First-principles data

[DFT-PBEsol] RuSi (ruthenium monosilicide) (Pm-3m, No. 221), oxygen atoms inserted at random interstitial positions, 2.8 per 100 lattice sites: density of states at the Fermi level = 0.19 states/(eV atom)